NbPdGe (I4/mmm) was studied in r2SCAN+rVV10, where its density of states within about 0.2 eV of the Fermi level equals 0.502 states/eV per atom.